Computed values

SrPb₅Te₆ (space group C2/m) by HSE06 → average distance from the Pb site to its 6 nearest neighbors 3.269 Å
PbSbSe₂I (space group C2/m) by HSE06 → average distance from the Pb site to its 6 nearest neighbors 3.118 Å
Pb₄CdSnS₆ (space group P2/m) by PBEsol → average distance from the Pb site to its 6 nearest neighbors 2.942 Å
Pb2Hf2ZrO8 (space group C2/m) by r2SCAN → average distance from the Pb site to its 6 nearest neighbors 2.667 Å
PbBiTe₃ (space group P2₁/m) by r2SCAN+rVV10 → average distance from the Pb site to its 6 nearest neighbors 3.221 Å